Task: estimate the LDA result for a parallel bilayer of CdI2-type ZnBr2 on GaSe in AbbA AbC stacking (atomic planes listed from the bottom, A/B/C for anions, layers strained to share one in-plane unit cell) (remark: not checked against measurements).
Answer: stacking energy ΔE referenced to AbbA BcA 48.51 meV per unit cell, interlayer gap Δz between the interfacial atomic planes 3.791 angstrom and potential step (top vacuum minus bottom vacuum) 30.5 mV